Computed values

When the reaction O-H* + CoCp(CO)2 → O-Co(CO)2* + CpH (first ligand exchange) on hydroxylated α-Al2O3(0001), with 15.3 bridging OH per nm² (1.37 nm² cell) is calculated with RPBE//r²SCAN+rVV10 (remark: r2SCAN+rVV10 missed its lab check on barriers), the activation barrier from the adsorbed state is 2.96 eV, the apparent activation energy (TS relative to the separated reactants) is 3.20 eV and the reverse reaction barrier relative to the adsorbed product state is 0.02 eV.
We ran rev-vdW-DF2//r²SCAN+rVV10 on the reaction PCl2* → PCl* + Cl* (decomposition of an adsorbed fragment; the group's Cl moves to a surface Ge atom that is two bonds from its site, and its P atom bonds to a surface Ge atom that is bonded to its site) at neighbouring atoms of two dimers in one row (Ge-PCl2 and Ge-Cl) on otherwise clean Ge(001)-2×1 (2.56 nm² cell) (remark: r2SCAN+rVV10 missed its lab check on barriers; a spin crossing wasn't calculated) and found that its barrier height is 0.58 eV and its activation energy of the reverse reaction is 0.86 eV.
We ran r²SCAN+rVV10 on the ligand transfer F* + NbCl5 → Cl* + NbFCl4, which hands Cl to a top Al atom (originally bonded to 4 F and 2 O) on AlOF (amorphous) (surface area of 1.39 nm² per cell) (remark: this method missed its lab check on barriers; a higher saddle may lie on the way; a lower path may exist; one site of one small amorphous model; the barrier may be largely the molecule's release from another site; the starting site has a lower form) and found that its intrinsic activation energy (relative to the adsorbed reactant) is 1.35 eV, its energy of the transition state relative to the isolated reactants is -0.28 eV, its activation energy of the reverse reaction, measured from the adsorbed products is 0.04 eV and its highest overall barrier between any state and a later state, with the desorption step counted is 1.71 eV.
We ran RPBE//r²SCAN+rVV10 on the etch step (*O)SiF3 + CH3F(g) → *OCH3 + SiF4(g) (CH3F breaking the last Si-O back bond; once the site has reacted with 1 HF) on α-quartz SiO2(0001) with 9.7 geminal silanols per nm² (1.44 nm² cell) (remark: r2SCAN+rVV10 missed its lab check on barriers; other bonds change too) and found that its energy barrier from the adsorbed reactants to the transition state is 4.65 eV, its E(TS) − E(separated reactants) is 4.61 eV and its activation energy of the reverse reaction starting from the adsorbed products is 4.57 eV.
We ran RPBE//r²SCAN+rVV10 on the reaction H* + H* → H2(g) (recombinative desorption) at neighbouring atoms of two dimers in one row (Si-H and Si-H) on H-covered Si0.25Ge0.75(001)-2×1, strained to the lattice of Si (−3.0%) (in-plane supercell area of 2.36 nm²) (remark: r2SCAN+rVV10 missed its lab check on barriers; its electronic state is in doubt; one random arrangement of the alloy) and found that its activation energy E_a is 2.18 eV and its reverse barrier height measured from the adsorbed product state is 0.02 eV.
When the etch step *GaF3 + *O + HF(g) + H2O(g) → *GaF3-F + *O-H + H2O(g) (HF splitting its H-F bond over GaF3 and O, with H2O as the proton's relay) on fluorinated β-Ga2O3(010) with 2.9 terminal and 8.7 bridging F per nm² (simulation cell of 1.37 nm²) is calculated with HSE06-D3(BJ)//r²SCAN+rVV10 (remark: not checked against measurements; a barrierless path may exist; a higher saddle may lie on the way; the saddle covers only a later part of the step; the surface is metastable, as it has a lower form), the energy barrier from the adsorbed reactants to the transition state is 0.86 eV, the E(TS) − E(separated reactants) is -1.57 eV and the maximum energy increase from any state to any later state along the reaction path, counting desorption is 1.63 eV.
We ran r²SCAN+rVV10 on the etch step (*N)Si(OH)3 + H2O(g) → *NH + Si(OH)4(g) (H2O breaking the last Si-N back bond, with a neighbouring group of the surface as the proton's relay; once the site has reacted with 2 H2O) on β-Si3N4(0001) with 6.0 OH and 6.0 NH per nm² (1.50 nm² cell) (remark: this method missed its lab check on barriers; the reference surface relaxed to a lower form; the surface is metastable, as it has a lower form) and found that its energy barrier from the adsorbed reactants to the transition state is 1.73 eV, its E(TS) − E(separated reactants) is 1.05 eV and its activation energy of the reverse reaction starting from the adsorbed products is 1.83 eV.
When the reaction Ga(C2H5)2* → GaC2H5* + H* + C2H4(g) (β-hydride elimination; the group's β H atom goes to a surface In atom that is bonded to its site) at two bonded surface atoms (In-H and P-Ga(C2H5)2) on otherwise adsorbate-free InP(110) surface (A = 1.47 nm² per surface cell) is calculated with rev-vdW-DF2//r²SCAN+rVV10 (remark: not checked against measurements), the E_a from the start of the path is 1.66 eV, the reverse reaction barrier relative to the adsorbed product state is 0.11 eV and the energetic span δE, max(E_j − E_i) with state j after state i, desorption included is 1.79 eV.
We ran rev-vdW-DF2 on r²SCAN+rVV10 geometries on the reaction Si-O + HCl → Si-Cl + H-O of one molecule with one Si-O bond in a-SiOCN (11 at.% H, Si40O40N18C10H14 supercell) (at the bond with the lowest-energy activated complex found) (remark: barely checked against measurements; the glass is a bond-switching model; probably about 0.2 eV too low, to judge by coupled cluster on molecules) and found that its activation energy E_a from the lowest-energy pre-reaction state at the bond is 0.92 eV.
We ran RPBE//r²SCAN+rVV10 on the reaction AsH3(g) → AsH2* + H* (dissociative adsorption; AsH2 goes to the Al rest atom and H to the Al adatom) at an adatom and the nearest rest atom (bare Al and bare Al) on clean AlN(0001)-2×2 with Al adatoms (1.00 nm² cell) (remark: r2SCAN+rVV10 missed its lab check on barriers; one fragment hasn't reached its own site) and found that its E_a (from the adsorbed state) is 0.51 eV and its ΔE‡ relative to separated reactants is 0.05 eV.
We ran rev-vdW-DF2//r²SCAN+rVV10 on the reaction SbCl3(g) → SbCl2* + Cl* (dissociative adsorption; SbCl2 goes to the Si rest atom and Cl to the Si adatom) at an adatom and the nearest rest atom (bare Si and bare Si) on clean (111) surface of silicon in its 2×2 adatom reconstruction (A = 1.54 nm² per surface cell) (remark: r2SCAN+rVV10 missed its lab check on barriers) and found that its activation barrier from the adsorbed state is -0.04 eV, its apparent activation energy (TS relative to the separated reactants) is -0.85 eV and its overall energy barrier (largest rise from any state to a later one) is 0.00 eV.
When the reaction H2S → SH* + H* (dissociative adsorption) on bare (-111) surface of monoclinic HfO2 (in-plane supercell area of 1.31 nm²) is calculated with RPBE//r²SCAN+rVV10 (remark: r2SCAN+rVV10 missed its lab check on barriers), the E_a (from the adsorbed state) is 0.05 eV, the ΔE‡ relative to separated reactants is -0.18 eV and the activation barrier for the reverse reaction is 0.41 eV.